Calculated properties

With rev-vdW-DF2, we obtain for the reaction Mo(CH3C(CH2)(CH3)N)((CH3)3CN)(N(CH3)2)2* → Mo((CH3)3CN)(N(CH3)2)2* + CH3C(CH2)(CH3)N* on Si-terminated Mo5Si3(110) (remark: this method missed its lab check) an activation barrier from the adsorbed reactant of 1.22 eV. Calculations on a freestanding 3.02-nm-thick (0001)-oriented thin film of hexagonal molybdenum monophosphide (P-6m2) (conduction along [1-100] at 300 K, ordered array of 5.5 fluorine adatoms per nm² on the upper face of 19 atomic layers ending in molybdenum on both sides) with r²SCAN (remark: not checked against measurements) yield a ballistic conductance per width (Fermi level shifted by -0.2 eV) of 21.9 G₀/nm, a ballistic conductance per width (Fermi level shifted by -0.1 eV) of 22.4 G₀/nm, a ballistic conductance per width (Fermi level shifted by +0.1 eV) of 20.8 G₀/nm and a ballistic conductance per width (Fermi level shifted by +0.2 eV) of 20.5 G₀/nm. Calculations on an O atom (bonded to 1 In, 1 Ga and 1 Zn; 3.61 Å from the defect) at interstitial H (charge -1; as H on metal; nearest metals Ga at 1.6 Å, In at 1.9 Å, Ga at 2.9 Å, In at 3.3 Å and Ga at 3.4 Å) in amorphous indium gallium zinc oxide with an atomic ratio of In:Ga:Zn = 2:3:1 with r²SCAN (remark: not checked against measurements; a learned potential made the glass; usually not the lowest form at this charge; includes a lasting rearrangement of the glass; without the cell's charged background, about 0.2 eV higher per unit of positive charge; with the core hole its sign may differ) yield an initial-state O 1s binding-energy shift (relative to its element's mean in the defect-free film) of -0.37 eV and an initial-state O 1s binding-energy shift (relative to the same atom without the defect) of -0.06 eV. Calculations on Ni incorporated on the Ga sublattice in zinc-blende gallium(III) antimonide (F-43m) (M_tot = 2 μ_B at q = -1, M_tot = 1 μ_B at q = -2) with r²SCAN (remark: one charge would lose its carrier to a band; such barriers missed their lab check, and real ones can be far lower) yield a Marcus capture barrier (electron capture at charge -1) of 0.13 eV and a Marcus capture barrier (hole capture at charge -2) of 0.61 eV. With HSE06-D3(BJ)//r²SCAN+rVV10, we obtain for the reaction ZrH2* + F* + SiH4(g) → ZrH3* + SiH3F(g) at a top Zr atom (originally bonded to 6 F; already out on the surface, 6.4 Å from its lattice site) on fluorinated (-111) facet of m-ZrO2 carrying 18.0 F per square nanometre (rebuilt surface structure, A_cell = 1.33 nm²) (remark: not checked against measurements; includes a rearrangement of the surface; the surface has many rebuilt forms, and lower ones may exist; the surface is metastable, as it has a lower form) a reaction energy of the ligand's uptake of 0.39 eV. With RPBE-D3//r²SCAN+rVV10, we obtain for MeOH adsorbed on bare zinc-blende ZnS(110) (coverage 0.82 per nm², intact) (remark: the same calculation in r2SCAN+rVV10 missed its lab check) an adsorption energy (negative if bound) of -0.81 eV. Calculations on gaseous SiOF2 (name: difluorooxosilicon) with binary-encounter-Bethe (BEB) theory on G0W0 levels//ωB97X-D3(BJ) (remark: not checked against measurements) yield a total electron-impact ionization cross section at 200 eV of 5.51 Å², a total electron-impact ionization cross section at 500 eV of 3.55 Å² and a total electron-impact ionization cross section at 1000 eV of 2.24 Å². With CCSD(T)//ωB97X-D3(BJ), we obtain for gas-phase ligand exchange between InCl3 and GeH4 to form InHCl2 and GeH3Cl (remark: not checked against measurements; its basis overbinds saddles with such heavy atoms, so the barrier is probably too low) an activation enthalpy at 298 K (from separated reactants, singlet path) of 83.9 kJ/mol. With PBEsol on HSE06 geometries, we obtain for a vacancy of O next to interstitial H in ZrSiO4 (I41/amd) (charge -2, spin 1/2, about C1 symmetry, nucleus: Si with 3 O at 1.70 to 1.72 Å, 2.75 Å from the atom with the most spin) a net spin on the atom (in its Voronoi cell) of 0.065 electrons. Calculations on the reaction of the HF2⁻ anion with Y(OH)2(H2O)–OY(OH)2(H2O) (model compound for Y2O3) that cleaves the Y–O linkage in water (plus 3 explicit H2O, etchant conc. 1 M, route beginning with attachment of the incoming group to the metal) with r²SCAN-D4/SMD//B3LYP-D4 (remark: this method missed its lab check; the change with temperature is unreliable; the metal has fewer neighbors than in many solids, so may react far more easily than its film; the metal may hold too few waters; ωB97M-V's barriers on metals are below measured ones; forms with a further bridge, which can be much lower, were left out) yield a log10 of the Eyring rate per bond in s⁻¹ (80 °C, 1 mol/L of etchant) of 8.1. With r²SCAN+rVV10//rev-vdW-DF2, we obtain for NH2* + O* → NH* + OH* over the Mo/Si-terminated (110) face of tetragonal MoSi2 (remark: not checked against measurements) a reaction energy (each species adsorbed separately) of 0.07 eV. With GGA-PBEsol, we obtain for the band of the skeletal bend at N bonded to two C and Hf (mixed with the skeletal bend at Hf bonded to five C, two N and Si; motion of the slab's own bonds; 2 modes per cell) at the reacting site after the step Si-H* + HfCp(NMe2)3 → Si-Hf(C5H5)(NMe2)2* + HNMe2 on Si(100)-(2×1), with one H on each dimer atom (1.2 nm² cell) (remark: not checked against measurements; the product may have lower forms; less sure, as it couples to atoms that were held) an infrared intensity (per cell, field normal to the surface) of 0.9 km/mol. Calculations on vacancy-mediated migration of La in hexagonal Ti2AlN (P6_3/mmc) (replacing aluminum, with an aluminum-site vacancy as its partner) with optB86b-vdW on r²SCAN geometries (remark: not checked against measurements) yield a solute-vacancy binding energy (positive if they attract) of 1.03 eV. Calculations on the H-Be pair (H_i–Be_C) in diamond (carbon) (charge 0, spin 1/2, about Cs symmetry, nucleus: C with 4 C at 1.53 to 1.55 Å, 2.42 Å from the atom with the most spin, mean of 2 alike) with DD-PBE0 on HSE06 geometries (remark: probably depends on the cell's size) yield an isotropic ¹³C hyperfine coupling a of 12.6 MHz, an axial ¹³C hyperfine coupling b (A∥ = a + 2b) of 4.80 MHz and a net spin on the atom (in its Voronoi cell) of 0.033 electrons. Calculations on the P-La pair (P_Si–La_Hf) in zircon-type hafnium(IV) silicate (charge +1, spin 1/2, about C2v symmetry, nucleus: P with 4 O at 1.53 to 1.54 Å, part of the defect, 5.31 Å from the atom with the most spin) with r²SCAN on HSE06 geometries (remark: not a gapped ground state in this method; the isotropic part lacks core polarization) yield an isotropic ³¹P hyperfine coupling a of -0.46 MHz and an axial ³¹P hyperfine coupling b (A∥ = a + 2b) of -0.14 MHz. With r²SCAN molecular dynamics, we obtain for one impact of a neutral 50 eV Ar atom on Mo(110) with 0.5 ML O in threefold hollows, (2×1) (incident along the normal, on a line that passes 0.97 Å from Mo 0.1 Å below the top and 1.70 Å from Mo at the top, slab at 0 K) (remark: one trajectory, not a mean) a kinetic energy of the atoms that stay (at the run's end, after 700 fs) of 7.05 eV, a gain in potential energy (at the run's end, after 700 fs) of 7.29 eV and an energy carried off by the damping that stands for the surrounding solid (at the run's end, after 700 fs) of 30.39 eV. With r²SCAN, we obtain for an O atom (bonded to 3 In and 1 Zn at 2.04 to 2.39 Å) in amorphous In-Zn oxide (In:Zn = 5:1) (defect-free, quenched sample 3) (remark: such values missed their lab check; a learned potential made the glass) a quadrupole coupling C_Q of ¹⁷O of 3.77 MHz and a field-gradient asymmetry η of 0.23. With DD-PBE0 on HSE06 geometries, we obtain for an oxygen–germanium divacancy (V_O–V_Ge) in α-quartz germanium(IV) oxide (P3_121) (defect charge +1, electron spin 1/2, point symmetry ~C1) a net spin on all the Ge atoms of -0.01 electrons and a net spin on all the O atoms of 1.01 electrons. With r²SCAN molecular dynamics, we obtain for the recoil ejection of Si from the surface of rearranged form of bare β-Si3N4(0001) (kick along the outward normal to the Si atom, which has 4 Si-N bonds to the surface and lies 0.61 Å below the highest atom, 1.50 nm² cell at 0 K) (remark: not checked against measurements) an outward kinetic energy left to the Si once it has escaped (estimated after a recoil of 19.68 eV) of 0.70 eV and an outward kinetic energy left to the Si once it has escaped (estimated after a recoil of 20.55 eV) of 2.83 eV. Calculations on a surface Co atom (bonded to 9 Co, and to 2 C of the adsorbate; 0.1 Å above the adsorbate-free surface's top heavy atom) beside intact adsorbed CoCp2 on adsorbate-free Co (0001) facet (adsorbate coverage of 1.19 per nm²) with PBEsol ΔSCF on r²SCAN+rVV10 geometries (remark: its lab check passed, but had no case like this; partly dissociated, with a bond stretched by over 18%; its calibration, in a metal, may not carry over; at best metastable, as a reacted form is lower; about the mean of a spin-split line) yield a core-level Co 2p3/2 binding energy (from the Fermi level, calibrated to one measured line) of 778.15 eV. Calculations on an S vacancy with added F near the interface of amorphous HfO2 on monolayer WS2 (1.5 Å into the monolayer WS2 from interface 1) with TASK (remark: one site in one model; a metastable level in HSE06; includes a wider rearrangement of the stack; its depth differs with its charge; the same calculation in HSE06 missed its lab check) yield a transition level above valence band of monolayer WS2 (-1/-2) of 1.76 eV. Calculations on the H-Al pair (H_i–Al_Y) in cubic yttrium sesquioxide (charge 0, spin 1/2, on the Y site with 6 O at a mean 2.28 Å, about C1 symmetry, nucleus: O with 4 Y at 2.23 to 2.31 Å and 1 H at 2.49 Å, 2.49 Å from the atom with the most spin) with DD-PBE0 on HSE06 geometries (remark: this charge is never the stable one) yield an isotropic ¹⁷O hyperfine coupling a of -10.4 MHz, an axial ¹⁷O hyperfine coupling b (A∥ = a + 2b) of -5.78 MHz, a quadrupole coupling eQVzz/h of ¹⁷O of -0.52 MHz and a net spin on the atom (in its Voronoi cell) of 0.032 electrons. Calculations on anatase TiO2 (I41/amd) with a 3.12% Ce fraction on the Ti sublattice (9.1×10²⁰ cm⁻³) (periodic charge-neutral doping, pristine r2SCAN lattice constants, SOC not included) with r²SCAN (remark: not checked against measurements) yield a dopant scattering potential for electrons (rms matrix element times cell volume, between states 0.66 Å⁻¹ apart and 0.12 eV from the band edge) of 71 eV Å³. Calculations on an O atom (of a hydroxyl; neighbours Ga at 1.85 Å (which has 4 O), Ga at 1.99 Å (5 O); H at 0.982 Å; 0.98 Å from the defect) at interstitial H (charge +1; as a hydroxyl; nearest metals Ga at 2.3 Å, Zn at 2.5 Å, Zn at 2.6 Å, Ga at 2.6 Å and Zn at 2.8 Å) in InGaZnO4 quenched into the amorphous state at 270 K ps⁻¹ with r²SCAN with half a core hole (remark: such values missed their lab check; a learned potential made the glass; includes a lasting rearrangement of the glass) yield a shift of the onset of the O K-edge absorption (relative to the same atom without the defect) of 2.10 eV and a shift of the centroid of the O K-edge absorption (relative to the same atom without the defect) of 1.24 eV. With r²SCAN with HSE06 band edges, we obtain for P incorporated on the Bi sublattice in orthorhombic strontium bismuth tantalum oxide (Cmc2_1) (remark: the host's gap is unsure; the carriers probably lie mostly on the host's atoms) a transition level above valence band (+2/0) of 2.84 eV and a transition level below conduction band (+2/0) of 0.92 eV. With HSE, we obtain for the Zr-F pair (Zr_Hf–F_O) in monoclinic hafnium(IV) oxide (P2_1/c) (charge 0, spin 1/2, on the O site with 3 Hf at a mean 2.08 Å, about C1 symmetry, nucleus: Hf with 7 O at 2.03 to 2.25 Å, 3.37 Å from the atom with the most spin) (remark: hardly checked against measurements for such a metal; the isotropic part lacks core polarization) a principal ¹⁷⁷Hf hyperfine value (smallest in size) of -4.03 MHz, a principal ¹⁷⁷Hf hyperfine value (middle in size) of -5.27 MHz and a principal ¹⁷⁷Hf hyperfine value (largest in size) of -6.19 MHz. With binary-encounter-Bethe (BEB) theory on G0W0 levels//ωB97X-D3(BJ), we obtain for gaseous CuCl(OH2) (name: aquachlorocopper) (remark: not checked against measurements) a peak total electron-impact ionization cross section of 9.65 Å² and an electron energy at the peak of the ionization cross section of 102 eV. With r²SCAN, we obtain for Sb migration by the interstitial mechanism in NbC (Fm-3m) a Bader charge of Sb (in the lowest state) of -0.69 e, a magnetic moment of Sb (in the lowest state) of 0 μB, a relaxation volume (in the lowest state) of 30.9 Å³, a shortest Sb-Nb distance (in the lowest state) of 2.53 Å and a shortest Sb-C distance (in the lowest state) of 3.05 Å. With GGA-PBEsol, we obtain for Cu substituting for Ru at the Σ5 (210)[001] symmetric tilt grain boundary in RuAl with the CsCl structure (Γ = 1/1.19 atoms/nm²) (remark: not checked against measurements) a Rice-Wang change in the work of separation per solute atom (negative if embrittling) (solute at its most stable site on either fracture surface) of -0.60 eV. With PBEsol (partly with r²SCAN force constants) + T-matrix and Boltzmann transport, we obtain for Au incorporated on the In sublattice in bixbyite diindium trioxide (Ia-3) (RTA solution at 300 K, 1×10²⁰ uncharged defects per cm³ on S6 indium positions) (remark: the same calculation in r2SCAN missed its lab check) a phonon frequency (below which 50% of the heat is carried) of 1.4 THz and a phonon mean free path (below which 50% of the heat is carried) of 120 nm. With HSE, we obtain for the vacancy-Mg pair (V_Al–Mg_Al) in theta-aluminum(III) oxide (charge -1, spin 3/2, on the Al site with 4 O at a mean 1.77 Å and the Al site with 6 O at a mean 1.93 Å, about Cs symmetry, nucleus: O with 3 Al at 1.92 to 1.94 Å, 1 Mg at 2.13 Å and 1 O at 2.17 Å, 3.4 Å from the atom with the most spin) (remark: the ground state is unsure) an isotropic ¹⁷O hyperfine coupling a of -12.5 MHz, an axial ¹⁷O hyperfine coupling b (A∥ = a + 2b) of -24.7 MHz, a quadrupole coupling eQVzz/h of ¹⁷O of -6.44 MHz, a field-gradient asymmetry η of 0.21, a net spin on the atom (in its Voronoi cell) of 0.441 electrons and a net s spin on the atom (in its PAW sphere) of 0.008 electrons. With HSE06 on r²SCAN geometries, we obtain for an O atom (bonded to 4 Zn; 2.96 Å from the defect) at an O vacancy (charge +2; the missing O was bonded to 4 Zn; nearest metals Zn at 1.9 Å, Zn at 2.1 Å, Zn at 2.4 Å, Zn at 3.0 Å and Zn at 3.3 Å) in amorphous GaZnO_x (Ga/Zn = 1/2) (remark: such values missed their lab check; a learned potential made the glass; the sign means little, as η is near 1) a quadrupole coupling C_Q of ¹⁷O of -0.84 MHz.